Computed values

Task: estimate the PET-OMat-S (machine-learned potential) result for Ga4Sb3P [P-43m].
Answer: arithmetic mean of the Voigt and Reuss shear moduli 30.71 GPa, VRH-averaged elastic modulus E 76.43 GPa, formation energy referenced to the F-43m phases of GaSb and GaP 44.56 meV per atom, isotropic Poisson ratio (VRH) 0.244, Vickers hardness predicted by an empirical model 4.637 GPa and longitudinal sound velocity v_l (polycrystalline) 4.226 km s⁻¹

Task: estimate the GGA-PBE result for the (11-20) surface of TeO3 [R-3c] (7.6 Å film).
Answer: E_vac − E_CBM 8.16 eV

Q: What does r²SCAN give for the point defect V_C⁰ in Nb2AlC MAX phase [P63/mmc] (simulation box of 32 atoms)?
A: The electronic density of states near the Fermi level (within about 0.4 eV) is 0.387 states/eV per atom.

Q: What does MACE-MPA-0 (machine-learned potential) give for a (010)-oriented surface of sodium sulfate-V (11.9 Å thick layer)?
A: The surface energy is 0.47 J/m².

Task: estimate the WC result for zinc-blende gallium nitride [F-43m].
Answer: computed E_g^dir 1.442 eV
In experiments on it, the band gap is 3.3 eV (zincblende, 0 K, direct).

Task: estimate the GGA-PBE result for a (0001) thin film of rhodium (with a thickness of about 11 Å).
Answer: electronic density of states near the Fermi level (within about 0.2 eV) 1.677 states/eV per atom

Q: What does GGA-PBEsol give for the (110) surface of CrB4 [Immm] (9.7 Å film) (remark: doubtful)?
A: The surface energy is 2.65 J/m².

Task: estimate the GGA-PBE result for a (10-10)-oriented surface of ω-titanium (10.6 Å thick layer).
Answer: ⟨d_NN⟩ 2.638 Å, distance between the top and bottom atomic planes of the slab 8.899 Å and shortest interatomic distance d_min 2.571 Å

Q: What does WC give for the point defect P_S (next to 2 Cd and 4 Mg) in magnesium cadmium sulfide MgCdS2 [P4/mmm] (site fraction 1/16) (remark: doubtful: it includes the strain energy of another functional's geometry)?
A: The energy of substitution is 2.78 eV.

Task: estimate the revPBE result for a (11-20)-oriented surface of Si2CGe [R3m] (5.0 Å thick layer) (remark: doubtful: it includes the strain energy of another functional's geometry).
Answer: surface energy 0.47 J/m²

Q: What does GGA-PBEsol give for the (11-20) surface of CuInO2 [R3m] (7.0 Å film) (remark: doubtful: it includes the strain energy of another functional's geometry)?
A: The surface energy is 0.73 J/m².

Q: What does DFT-LDA give for a 2D sheet of TiMoTe2Se2 (remark: doubtful: it includes the strain energy of another functional's geometry)?
A: The formation energy is -0.54 eV atom⁻¹.

Q: What does GGA-PBEsol give for the tantalum niobium nitride TaNbN2 [P-6m2]?
A: The wavenumber of the lowest-lying optical phonon at the Brillouin zone centre (negative if imaginary) is 183.9 cm^-1.

Q: What does GGA-PBE give for BiSbSe2I2 [Pmc21]?
A: The computed band-gap energy is 1.38 eV.

Task: estimate the HSE06@PBE result for the magnesium cadmium zinc oxide MgCdZnO3 [Cm].
Answer: computed largest energy gap near the Fermi level 2.302 eV and computed HOMO-LUMO gap 2.302 eV

Q: What does GGA-PBE give for a (100)-oriented surface of Mn2SiGe [P21] (13.9 Å thick layer)?
A: The ⟨d_NN⟩ is 2.358 Å, the distance between the top and bottom atomic planes of the slab is 12.65 Å and the shortest interatomic distance d_min is 2.302 Å.

Q: What does PBE+D3(BJ) give for a sheet of WSSe [P3m1] (3 layers)?
A: The ⟨d_NN⟩ is 2.453 Å, the thickness d from the bottommost to the topmost atom is 15.69 Å and the average layer spacing d_avg is 6.185 Å.

Task: estimate the GGA-PBE result for a (11-20)-oriented surface of CuPt-type InAlP2 (8.1 Å thick layer).
Answer: surface energy 0.67 J/m²

Task: estimate the GGA-PBEsol result for CsRbScTlCl6 [F-43m].
Answer: V/N 32.4 Å³ per atom

Q: What does r²SCAN give for the cobalt nickel silicide CoNi3Si4 [Pm]?
A: The electronic density of states near the Fermi level (within about 0.4 eV) is 0.275 states/eV per atom.

Task: estimate the vdW-DF2 result for the (11-20) surface of KCaCO3F [P-6m2] (5.2 Å film) (remark: doubtful: it includes the strain energy of another functional's geometry).
Answer: surface energy 0.62 J/m²

Q: What does PET-OMAD-S (machine-learned potential) give for HfSi2N4 [Pm]?
A: The formation energy is -1.22 eV atom⁻¹.

Task: estimate the HSE03 result for a (110)-oriented surface of zinc-blende boron antimonide (3.7 Å thick layer).
Answer: E_vac − E_CBM 3.91 eV

Task: estimate the PBE0 result for the point defect Al_Zn in zinc metasilicate [Imm2] (dopant: Al, 25%) (remark: doubtful).
Answer: net magnetic moment of the simulation cell (spin only) 0.250 μB and largest atomic spin magnetic moment 0.042 μB

Task: estimate the GGA-PBE result for a (010)-oriented surface of cryolite-type Na3ScCl6 (10.8 Å thick layer).
Answer: E_vac − E_CBM 3.68 eV

Task: estimate the PBE+D3(BJ) result for a 2D sheet of 3R-tungsten disulfide [R3m] (2 monolayers).
Answer: ⟨d_NN⟩ 2.409 Å, thickness d from the bottommost to the topmost atom 9.222 Å and average layer spacing d_avg 6.069 Å

Task: estimate the GGA-PBEsol result for a neutral N vacancy in Ge3N4 [I-43d] (28-atom cell, Ge-rich).
Answer: energy of formation 2.45 eV

Task: estimate the SevenNet-l3i5 (machine-learned potential) result for the point defect V_Ga⁰ (4-fold site) in Pd-Ga compound Pd3Ga7 [Im-3m] (in the gallium-rich limit, using a cell of 40 atoms).
Answer: energy of formation 0.82 eV

Task: estimate the GGA-PBE result for the titanium niobium nitride Ti4NbN5 [Immm].
Answer: electronic density of states near the Fermi level (within about 0.4 eV) 0.450 states/eV per atom

Task: estimate the r²SCAN result for Fe4SbAs3S4 [P1] (remark: doubtful).
Answer: harmonic mean of the directional hole effective masses 1.357 mₑ

Q: What does rev-vdW-DF2 give for the hafnium platinum selenide HfPtSe4 [P-3m1]?
A: The lattice constant a is 3.734 Å and the c lattice constant is 11.57 Å.

Task: estimate the PET-OMAD-S (machine-learned potential) result for In4PAs3 [Pmm2].
Answer: arithmetic mean of the Voigt and Reuss shear moduli 26.59 GPa, VRH-averaged elastic modulus E 68.82 GPa, isotropic Poisson ratio (VRH) 0.294, Vickers hardness predicted by an empirical model 4.015 GPa, longitudinal sound velocity v_l (polycrystalline) 4.110 km s⁻¹ and transverse elastic wave velocity in the polycrystal 2.220 km s⁻¹